Calculated properties

[r2SCAN] FeNi4Cu2 (C2/m): mean Bader atomic volume of iron = 10.2 Å³, mean Bader atomic volume of nickel = 11.1 Å³, mean Bader atomic volume of copper = 10.9 Å³
[r2SCAN] TaVPd4 (Pmmm): mean Bader atomic volume of tantalum = 13.4 Å³, mean Bader atomic volume of vanadium = 10.7 Å³, mean Bader atomic volume of palladium = 16.5 Å³
[r2SCAN+rVV10] Sr2Cu3 (P-3m1): mean Bader atomic volume of strontium = 35.7 Å³, mean Bader atomic volume of copper = 20.3 Å³
[r2SCAN] Ta3Ni20B6 (Fm-3m): mean Bader atomic volume of tantalum = 12.5 Å³, mean Bader atomic volume of nickel = 10.4 Å³, mean Bader atomic volume of boron = 7.2 Å³
[r2SCAN+rVV10] Tl4ZnBr6 (P4/mnc): mean Bader atomic volume of thallium = 29.2 Å³, mean Bader atomic volume of zinc = 12.2 Å³, mean Bader atomic volume of bromine = 34.0 Å³
[r2SCAN] MgZr2C (P63/mmc): mean Bader atomic volume of magnesium = 16.0 Å³, mean Bader atomic volume of zirconium = 22.6 Å³, mean Bader atomic volume of carbon = 15.3 Å³
[r2SCAN] YCuSb2 (P4/nmm): mean Bader atomic volume of yttrium = 16.4 Å³, mean Bader atomic volume of copper = 15.1 Å³, mean Bader atomic volume of antimony = 30.0 Å³
[r2SCAN] Mn5Co6Sb (Immm): mean Bader atomic volume of manganese = 10.7 Å³, mean Bader atomic volume of cobalt = 12.5 Å³, mean Bader atomic volume of antimony = 16.7 Å³
[r2SCAN] La3Pd7Ge2 (I4/mmm): mean Bader atomic volume of lanthanum = 20.6 Å³, mean Bader atomic volume of palladium = 21.0 Å³, mean Bader atomic volume of germanium = 16.8 Å³
[r2SCAN] CaAgSi2 (Pnma): mean Bader atomic volume of calcium = 14.1 Å³, mean Bader atomic volume of silver = 21.7 Å³, mean Bader atomic volume of silicon = 22.2 Å³
[r2SCAN] Sr2Ir2InSn3 (Cm): mean Bader atomic volume of strontium = 19.2 Å³, mean Bader atomic volume of iridium = 26.9 Å³, mean Bader atomic volume of indium = 24.6 Å³, mean Bader atomic volume of tin = 25.8 Å³
[r2SCAN] Fr2TlInF6 (Fm-3m): mean Bader atomic volume of francium = 39.8 Å³, mean Bader atomic volume of thallium = 27.1 Å³, mean Bader atomic volume of indium = 11.1 Å³, mean Bader atomic volume of fluorine = 16.3 Å³
[r2SCAN] Ca4PNSe (Cmcm): mean Bader atomic volume of calcium = 14.1 Å³, mean Bader atomic volume of phosphorus = 44.0 Å³, mean Bader atomic volume of nitrogen = 17.8 Å³, mean Bader atomic volume of selenium = 41.1 Å³
[r2SCAN] MnGaAm3S7 (P63): mean Bader atomic volume of manganese = 10.4 Å³, mean Bader atomic volume of gallium = 11.7 Å³, mean Bader atomic volume of americium = 20.2 Å³, mean Bader atomic volume of sulfur = 25.8 Å³
[r2SCAN] WCr2Al (Imm2): mean Bader atomic volume of tungsten = 20.8 Å³, mean Bader atomic volume of chromium = 12.7 Å³, mean Bader atomic volume of aluminum = 9.1 Å³
[r2SCAN] LaCuSn (P63/mmc): mean Bader atomic volume of lanthanum = 23.8 Å³, mean Bader atomic volume of copper = 19.7 Å³, mean Bader atomic volume of tin = 32.0 Å³
[r2SCAN+U] Cu2NiF9 (C2): mean Bader atomic volume of copper = 6.8 Å³, mean Bader atomic volume of nickel = 6.9 Å³, mean Bader atomic volume of fluorine = 14.0 Å³
[r2SCAN] Na2BrF8 (C2/m): mean Bader atomic volume of sodium = 8.4 Å³, mean Bader atomic volume of bromine = 9.0 Å³, mean Bader atomic volume of fluorine = 15.9 Å³
[r2SCAN] ScZrPTe (R3m): mean Bader atomic volume of scandium = 12.0 Å³, mean Bader atomic volume of zirconium = 14.7 Å³, mean Bader atomic volume of phosphorus = 26.1 Å³, mean Bader atomic volume of tellurium = 34.0 Å³
[r2SCAN] RbHS2O7 (P21/c): mean Bader atomic volume of rubidium = 26.4 Å³, mean Bader atomic volume of hydrogen = 1.3 Å³, mean Bader atomic volume of sulfur = 3.9 Å³, mean Bader atomic volume of oxygen = 17.6 Å³
[r2SCAN+rVV10] C18H10F2N2O (P-1): mean Bader atomic volume of carbon = 10.2 Å³, mean Bader atomic volume of hydrogen = 6.4 Å³, mean Bader atomic volume of oxygen = 13.3 Å³, mean Bader atomic volume of nitrogen = 16.2 Å³, mean Bader atomic volume of fluorine = 15.1 Å³
[r2SCAN] Ca5Mg (C2/m): mean Bader atomic volume of calcium = 27.7 Å³, mean Bader atomic volume of magnesium = 87.1 Å³
[r2SCAN+U] Sr5Ca3Mn6Fe2O24 (Pm): mean Bader atomic volume of strontium = 14.5 Å³, mean Bader atomic volume of calcium = 11.3 Å³, mean Bader atomic volume of manganese = 6.6 Å³, mean Bader atomic volume of iron = 6.6 Å³, mean Bader atomic volume of oxygen = 11.5 Å³
[r2SCAN+rVV10] Rb3LiSc2Cl9 (P-3m1): mean Bader atomic volume of rubidium = 27.6 Å³, mean Bader atomic volume of lithium = 3.6 Å³, mean Bader atomic volume of scandium = 10.4 Å³, mean Bader atomic volume of chlorine = 30.7 Å³
[r2SCAN] Y4RuPd3 (P4/mmm): mean Bader atomic volume of yttrium = 15.2 Å³, mean Bader atomic volume of ruthenium = 26.4 Å³, mean Bader atomic volume of palladium = 26.6 Å³
[r2SCAN] Zr4C2S (R-3m): mean Bader atomic volume of zirconium = 15.8 Å³, mean Bader atomic volume of carbon = 15.1 Å³, mean Bader atomic volume of sulfur = 21.2 Å³
[r2SCAN+U] Sr3CaFe4O12 (P4/mmm): mean Bader atomic volume of strontium = 14.9 Å³, mean Bader atomic volume of calcium = 11.9 Å³, mean Bader atomic volume of iron = 6.6 Å³, mean Bader atomic volume of oxygen = 11.8 Å³
[r2SCAN+rVV10] C11H11NO5 (P-1): mean Bader atomic volume of carbon = 9.3 Å³, mean Bader atomic volume of hydrogen = 5.5 Å³, mean Bader atomic volume of oxygen = 15.9 Å³, mean Bader atomic volume of nitrogen = 6.7 Å³
[r2SCAN+U] VO2 (vanadium dioxide) (Pnma): mean Bader atomic volume of vanadium = 7.0 Å³, mean Bader atomic volume of oxygen = 12.9 Å³
[r2SCAN] Yb3Ni6Si2 (Im-3m): mean Bader atomic volume of ytterbium = 15.9 Å³, mean Bader atomic volume of nickel = 13.6 Å³, mean Bader atomic volume of silicon = 16.2 Å³
[r2SCAN+rVV10] C16H18OS (P-1): mean Bader atomic volume of carbon = 10.6 Å³, mean Bader atomic volume of hydrogen = 6.6 Å³, mean Bader atomic volume of oxygen = 18.9 Å³, mean Bader atomic volume of sulfur = 15.8 Å³
[r2SCAN] K2Pd(SO4)2 (P-1): mean Bader atomic volume of potassium = 20.2 Å³, mean Bader atomic volume of palladium = 20.2 Å³, mean Bader atomic volume of sulfur = 3.6 Å³, mean Bader atomic volume of oxygen = 16.5 Å³